Simulation summary

Compound & System & Method & Nearest-neighbour distance d$_{NN}$ of Se (neighbour: F), charge +5 [angstrom] & Selenium displacement from the lattice site in the +5 charge state [angstrom] & Nearest-neighbour distance d$_{NN}$ of Se (neighbour: F), charge +3 [angstrom] & Selenium displacement from the lattice site in the +3 charge state [angstrom] & Nearest-neighbour distance d$_{NN}$ of Se (neighbour: F), charge +2 [angstrom] & Selenium displacement from the lattice site in the +2 charge state [angstrom] \\
\hline
α-CaF$_{2}$ & Se incorporated on the F sublattice (Se$_{F}$) & r2SCAN & 1.85 & 2.14 & 1.97 & 1.79 & 1.98 & 1.60 \\